DFT results

[r2SCAN] hexagonal Ti5Sb3 (P6_3/mcm): lattice constant a = 8.043 Å, lattice constant c = 5.422 Å